With DFT (r2SCAN), we obtain for Ba2Ag2Au [Amm2] an elastic constant (C44) of 2.1 GPa, an elastic constant (C55) of 4.5 GPa and an elastic constant (C66) of 21.9 GPa.
With DFT (r2SCAN), we obtain for LaRu2B6 [Immm] an elastic constant (C11) of 370 GPa, an elastic constant (C12) of 192 GPa, an elastic constant (C13) of 112 GPa, an elastic constant (C22) of 393 GPa, an elastic constant (C23) of 161 GPa and an elastic constant (C33) of 506 GPa.
With DFT (r2SCAN), we obtain for MoV3B4 [Pmm2] an elastic constant (C11) of 638 GPa, an elastic constant (C12) of 159 GPa, an elastic constant (C13) of 114 GPa, an elastic constant (C22) of 539 GPa, an elastic constant (C23) of 159 GPa and an elastic constant (C33) of 642 GPa.
Calculations on Pr4Na5Si4O16F [I-4] with DFT (r2SCAN) yield an elastic constant (C16) of 2.3 GPa.
Calculations on Mn3Fe2Sb(PO4)6 [P1] with r2SCAN+U yield an elastic constant (C11) of 232 GPa, an elastic constant (C12) of 102 GPa, an elastic constant (C13) of 101 GPa, an elastic constant (C22) of 222 GPa, an elastic constant (C23) of 108 GPa and an elastic constant (C33) of 130 GPa.
Calculations on In3Pt2Ca2 [C2/m] with DFT (r2SCAN) yield an elastic constant (C44) of 54.7 GPa, an elastic constant (C55) of 34.5 GPa, an elastic constant (C66) of 30.1 GPa, an elastic constant (C15) of 2.7 GPa, an elastic constant (C25) of 1.8 GPa and an elastic constant (C35) of 20.9 GPa.
With r2SCAN+rVV10, we obtain for C5H15NO7P2 [P-1] an elastic constant (C44) of 13.8 GPa, an elastic constant (C55) of 7.5 GPa, an elastic constant (C66) of 8.8 GPa, an elastic constant (C14) of -3.5 GPa, an elastic constant (C15) of 3.3 GPa and an elastic constant (C16) of 1.6 GPa.
Calculations on Ga3Ti2 [P4/m] with DFT (r2SCAN) yield an elastic constant (C11) of 209 GPa, an elastic constant (C12) of 67.0 GPa, an elastic constant (C13) of 80.2 GPa, an elastic constant (C33) of 199 GPa, an elastic constant (C44) of 103 GPa and an elastic constant (C66) of 67.1 GPa.
With DFT (r2SCAN), we obtain for AlCuZr [Imma] an elastic constant (C44) of 84.2 GPa, an elastic constant (C55) of 76.9 GPa and an elastic constant (C66) of 79.5 GPa.
With DFT (r2SCAN), we obtain for Au4Pd5W [P4/mmm] an elastic constant (C11) of 287 GPa, an elastic constant (C12) of 120 GPa, an elastic constant (C13) of 157 GPa, an elastic constant (C33) of 223 GPa, an elastic constant (C44) of 68.4 GPa and an elastic constant (C66) of 32.2 GPa.
Calculations on Sn4Ca [Cmcm] with DFT (r2SCAN) yield an elastic constant (C44) of 9.3 GPa, an elastic constant (C55) of 19.0 GPa and an elastic constant (C66) of 19.1 GPa.
Calculations on Ir4LaGe6 [I-42m] with DFT (r2SCAN) yield an elastic constant (C11) of 283 GPa, an elastic constant (C12) of 89.1 GPa, an elastic constant (C13) of 98.8 GPa, an elastic constant (C33) of 318 GPa, an elastic constant (C44) of 81.0 GPa and an elastic constant (C66) of 24.2 GPa.
Calculations on AsP2O7 [P1] with DFT (r2SCAN) yield an elastic constant (C11) of 147 GPa, an elastic constant (C12) of 28.7 GPa, an elastic constant (C13) of 29.6 GPa, an elastic constant (C22) of 92.9 GPa, an elastic constant (C23) of 32.1 GPa and an elastic constant (C33) of 85.9 GPa.
With DFT (r2SCAN), we obtain for ScZr2As [Cmcm] an elastic constant (C11) of 167 GPa, an elastic constant (C12) of 48.3 GPa, an elastic constant (C13) of 89.7 GPa, an elastic constant (C22) of 147 GPa, an elastic constant (C23) of 70.8 GPa and an elastic constant (C33) of 175 GPa.
With r2SCAN+U, we obtain for Nb2NiTe2O10 [P-1] an elastic constant (C45) of -2.3 GPa, an elastic constant (C46) of -4.5 GPa and an elastic constant (C56) of 1.4 GPa.
With r2SCAN+U, we obtain for VSnCaF6 [P-31c] an elastic constant (C11) of 106 GPa, an elastic constant (C12) of 65.0 GPa, an elastic constant (C13) of 55.5 GPa, an elastic constant (C33) of 53.2 GPa, an elastic constant (C44) of 29.0 GPa and an elastic constant (C15) of 4.5 GPa.
Calculations on AgPtLa2Ge4 [Amm2] with DFT (r2SCAN) yield an elastic constant (C11) of 139 GPa, an elastic constant (C12) of 58.5 GPa, an elastic constant (C13) of 79.5 GPa, an elastic constant (C22) of 128 GPa, an elastic constant (C23) of 68.8 GPa and an elastic constant (C33) of 153 GPa.
With r2SCAN+U, we obtain for FeAsO2Cl [P21/m] an elastic constant (C11) of 80.1 GPa, an elastic constant (C12) of 43.7 GPa, an elastic constant (C13) of 39.2 GPa, an elastic constant (C22) of 173 GPa, an elastic constant (C23) of 69.1 GPa and an elastic constant (C33) of 115 GPa.
Calculations on V7Au [I4/mmm] with DFT (r2SCAN) yield an elastic constant (C11) of 259 GPa, an elastic constant (C12) of 135 GPa, an elastic constant (C13) of 131 GPa, an elastic constant (C33) of 277 GPa, an elastic constant (C44) of 64.4 GPa and an elastic constant (C66) of 92.7 GPa.
Calculations on TeOF2 [P21] with r2SCAN+rVV10 yield an elastic constant (C11) of 47.0 GPa, an elastic constant (C12) of 22.1 GPa, an elastic constant (C13) of 19.9 GPa, an elastic constant (C22) of 38.2 GPa, an elastic constant (C23) of 21.5 GPa and an elastic constant (C33) of 54.8 GPa.
With DFT (r2SCAN), we obtain for Y10Si3Sb3 [P-62m] an elastic constant (C11) of 152 GPa, an elastic constant (C12) of 51.8 GPa, an elastic constant (C13) of 35.7 GPa, an elastic constant (C33) of 115 GPa and an elastic constant (C44) of 47.2 GPa.
With DFT (r2SCAN), we obtain for In5Mg6Sb [P2/m] an elastic constant (C44) of 13.3 GPa, an elastic constant (C55) of 18.5 GPa, an elastic constant (C66) of 13.5 GPa, an elastic constant (C15) of 3.2 GPa, an elastic constant (C25) of 1.8 GPa and an elastic constant (C35) of 0.7 GPa.
With r2SCAN+U, we obtain for K4MnMo4O15 [P-3] an elastic constant (C15) of 1.1 GPa.
With r2SCAN+U, we obtain for Mn2Bi3O7 [P21] an elastic constant (C44) of 39.0 GPa, an elastic constant (C55) of 34.8 GPa, an elastic constant (C66) of 20.9 GPa, an elastic constant (C15) of 1.6 GPa, an elastic constant (C25) of 1.9 GPa and an elastic constant (C35) of 5.3 GPa.